Simulation summary

tetragonal KHf2N3 [I4/mmm] was studied in r²SCAN, where its calculated lowest direct bandgap equals 1.86 eV.
In the lab, PbSe (clausthalite, Fm-3m) shows a density of 8.269 g/cm³ (X-ray). In the lab, PbSe (cubic, Fm-3m) shows a band gap of 0.27 eV (300 K). In the lab, PbSe (rocksalt, Fm-3m) shows a smallest direct gap of 0.29 eV (300 K). orthorhombic lead selenide (PbSe) [Cmcm] was studied in HSE06+D3, where its calculated lowest direct bandgap equals 1.24 eV, its calculated band gap including spin-orbit coupling equals 0.75 eV, its density equals 8.81 g/cc and its energy relative to the most stable decomposition products equals 31 meV per atom.
Within HSE, monoclinic K2(SH)(SeH) [Pm] is found to have a calculated lowest direct bandgap of 4.11 eV and a calculated band gap including spin-orbit coupling of 4.02 eV.
orthorhombic Ca2GaAlO5 [Ima2] was studied in HSE, where its calculated lowest direct bandgap equals 4.48 eV.
Within HSE, triclinic BaHf3V8O24 [P-1] is found to have a calculated lowest direct bandgap of 2.69 eV, a density of 4.62 g/cc and an energy relative to the most stable decomposition products of 47 meV per atom.
Within HSE, monoclinic LaNiN3 [C2/m] is found to have a calculated lowest direct bandgap of 1.50 eV.
Within HSE, rhombohedral La2H2TeF2 [R-3m] is found to have a calculated lowest direct bandgap of 2.46 eV, a calculated band gap including spin-orbit coupling of 2.18 eV, a density of 6.02 g/cc and an energy relative to the most stable decomposition products of 68 meV per atom.
Within HSE, hexagonal Hg3In2O6 [P6_3/mcm] is found to have a calculated lowest direct bandgap of 2.65 eV.
Within HSE, As4S3 [P21/m] is found to have a calculated lowest direct bandgap of 2.98 eV.
Mg2CrO5 [C2/m] was studied in HSE, where its calculated lowest direct bandgap equals 3.27 eV.
Within HSE06+D3, orthorhombic Rb2LiGaAs2 [Ibam] is found to have a calculated lowest direct bandgap of 2.02 eV, a calculated band gap including spin-orbit coupling of 1.81 eV, a density of 4.42 g/cc and an energy relative to the most stable decomposition products of 8 meV per atom.
Within HSE, orthorhombic Sr2HfSe4 [Pbca] is found to have a calculated lowest direct bandgap of 1.90 eV and a calculated band gap including spin-orbit coupling of 1.77 eV.
Hf2ZrO6 [Pca21] was studied in HSE, where its calculated lowest direct bandgap equals 5.91 eV and its calculated band gap including spin-orbit coupling equals 5.69 eV.
In the lab, SrTa2O6 (orthorhombic, Pnma) shows a band gap of 4.4 eV. SrTa2O6 [P-31m] was studied in r2SCANh, where its calculated lowest direct bandgap equals 5.85 eV, its density equals 7.01 g/cc and its energy relative to the most stable decomposition products equals 35 meV per atom.
CaTa2O6 [P42/mnm] was studied in HSE, where its calculated lowest direct bandgap equals 4.16 eV.
monoclinic Li4MgGe2Se7 [Cc] was studied in HSE, where its calculated lowest direct bandgap equals 3.07 eV and its calculated band gap including spin-orbit coupling equals 2.81 eV.